Calculated properties

W2InC (space group P63/mmc) by r2SCAN → ρ 14.02 g/cm³, energy above the convex hull of competing phases 332 meV/atom, cohesive energy (E_coh) 6.24 eV atom⁻¹, total DOS at the Fermi energy 0.62 per eV per atom
YNiAl4Ge2 (space group R-3m) by r2SCAN → ρ 4.51 g/cm³, energy above the convex hull of competing phases -56 meV/atom, cohesive energy (E_coh) 4.42 eV atom⁻¹, total DOS at the Fermi energy 0.15 per eV per atom